First-principles data

formula; space group; case; functional; remark; electron affinity χ [eV]
Pt2Se3Te; Pm; sheet, 1 layer; DFT (LDA); doubtful; 4.35